Calculations on an O atom (bonded to 3 In and 1 Zn; 3.39 Å from the defect) at interstitial H (charge -1; as a hydroxyl; nearest metals Zn at 2.4 Å, In at 2.7 Å, In at 2.8 Å, Zn at 2.9 Å and In at 2.9 Å) in amorphous InGaZnO4 of low density (4.75 g/cm³) with LAK on r2SCAN geometries (remark: such values missed their lab check; a learned potential made the glass; metals trap two of the electrons, and in HSE06 such forms are almost never as stable as charge +1; includes a lasting rearrangement of the glass) yield a quadrupole coupling C_Q of ¹⁷O of -2.45 MHz.
Calculations on an O atom (bonded to 4 Zn; 3.26 Å from the defect) at an O vacancy holding one H (charge -1; as H on metal; the missing O was bonded to 4 Zn; nearest metals Zn at 1.1 Å, Zn at 1.6 Å, Zn at 2.2 Å, Zn at 3.2 Å and Zn at 3.3 Å) in amorphous In-Ga-Zn-O (In:Ga:Zn = 1:1:4) with DFT (r2SCAN) (remark: such values missed their lab check; a learned potential made the glass; metals trap two of the electrons, and in HSE06 such forms are almost never as stable as charge +1; includes a lasting rearrangement of the glass) yield a quadrupole coupling C_Q of ¹⁷O of -2.16 MHz and a field-gradient asymmetry η of 0.34.
Calculations on an O atom (bonded to 2 In and 1 Ga at 1.86 to 2.24 Å) in amorphous In-Ga oxide (In:Ga = 1:1) (defect-free, quenched sample 3) with LAK on r2SCAN geometries (remark: such values missed their lab check; a learned potential made the glass) yield a quadrupole coupling C_Q of ¹⁷O of 5.29 MHz.
With DFT (r2SCAN), we obtain for an O atom (bonded to 3 In; 3.52 Å from the defect) at an O vacancy (charge +2; the missing O was bonded to 3 In; nearest metals In at 2.1 Å, In at 2.1 Å, In at 2.3 Å, In at 3.5 Å and In at 3.6 Å) in amorphous In2O3 (a-In2O3) (remark: such values missed their lab check; a learned potential made the glass; includes a lasting rearrangement of the glass) a quadrupole coupling C_Q of ¹⁷O of 4.62 MHz and a field-gradient asymmetry η of 0.25.
With LAK on r2SCAN geometries, we obtain for an O atom (bonded to 2 In and 1 Ga; 3.84 Å from the defect) at an O vacancy holding one H (charge -1; as H on metal; the missing O was bonded to 2 In, 1 Ga and 1 Zn; nearest metals Zn at 1.8 Å, In at 1.8 Å, Zn at 2.5 Å, In at 2.7 Å and In at 3.5 Å) in amorphous In-Ga-Zn-O (In:Ga:Zn = 4:1:1) (remark: such values missed their lab check; a learned potential made the glass; it may ionize in a larger cell; metals trap two of the electrons, and in HSE06 such forms are almost never as stable as charge +1) a quadrupole coupling C_Q of ¹⁷O of 4.67 MHz.
With DFT (r2SCAN), we obtain for an O atom (bonded to 3 In and 1 Ga; 3.42 Å from the defect) at an O vacancy holding one H (charge +1; as H on metal; the missing O was bonded to 2 In and 2 Zn; nearest metals Zn at 2.0 Å, In at 2.2 Å, In at 2.2 Å, Zn at 2.5 Å and Zn at 3.5 Å) in amorphous In-Ga-Zn-O (In:Ga:Zn = 2:1:1) (remark: such values missed their lab check; a learned potential made the glass) a quadrupole coupling C_Q of ¹⁷O of -3.43 MHz and a field-gradient asymmetry η of 0.17.
Calculations on an O atom (bonded to 2 Ga and 1 Zn; 3.07 Å from the defect) at interstitial H (charge +1; as a hydroxyl; nearest metals Zn at 2.4 Å, Zn at 2.5 Å, Zn at 2.7 Å, Ga at 3.1 Å and Ga at 3.1 Å) in amorphous In-Ga-Zn-O (In:Ga:Zn = 1:2:1) with DFT (r2SCAN) (remark: such values missed their lab check; a learned potential made the glass) yield a quadrupole coupling C_Q of ¹⁷O of 4.19 MHz and a field-gradient asymmetry η of 0.84.
Calculations on an O atom (bonded to 3 In and 1 Zn; 2.85 Å from the defect) at interstitial H (charge -1; as a hydroxyl; nearest metals In at 2.5 Å, In at 2.6 Å, In at 2.7 Å, Zn at 2.8 Å and In at 2.8 Å) in amorphous In-Ga-Zn-O (In:Ga:Zn = 3:1:1) with DFT (r2SCAN) (remark: such values missed their lab check; a learned potential made the glass; metals trap two of the electrons, and in HSE06 such forms are almost never as stable as charge +1; includes a lasting rearrangement of the glass) yield a quadrupole coupling C_Q of ¹⁷O of 3.03 MHz and a field-gradient asymmetry η of 0.58.
With DFT (r2SCAN), we obtain for an O atom (bonded to 2 Ga and 1 Zn; 3.87 Å from the defect) at an O vacancy holding two H (charge +2; as one H on metal and a hydroxyl; the missing O was bonded to 2 Ga and 1 Zn; nearest metals Ga at 1.9 Å, Ga at 2.0 Å, Zn at 2.9 Å, Ga at 3.3 Å and Ga at 3.3 Å) in amorphous In-Ga-Zn-O (In:Ga:Zn = 1:3:2) (remark: such values missed their lab check; a learned potential made the glass) a quadrupole coupling C_Q of ¹⁷O of 4.09 MHz and a field-gradient asymmetry η of 0.36.
Calculations on an O atom (bonded to 3 In and 1 Zn; to 2 In and 1 Zn without the defect; 2.61 Å from the defect) at interstitial H (charge -1; as H on metal; nearest metals In at 1.8 Å, Zn at 1.8 Å, In at 3.0 Å, Zn at 3.1 Å and Zn at 3.2 Å) in amorphous In-Ga-Zn-O (In:Ga:Zn = 2:1:2) with HSE06 on r2SCAN geometries (remark: such values missed their lab check; a learned potential made the glass; usually not the lowest form at this charge; the sign means little, as η is near 1) yield a quadrupole coupling C_Q of ¹⁷O of 2.57 MHz.
With LAK on r2SCAN geometries, we obtain for an O atom (bonded to 3 In and 1 Ga; 3.76 Å from the defect) at an O vacancy (charge +2; the missing O was bonded to 1 In and 2 Ga; nearest metals Ga at 2.1 Å, In at 2.4 Å, Ga at 2.6 Å, In at 3.3 Å and In at 3.3 Å) in amorphous In-Ga-O with In:Ga = 2:1 (remark: such values missed their lab check; a learned potential made the glass) a quadrupole coupling C_Q of ¹⁷O of -1.79 MHz.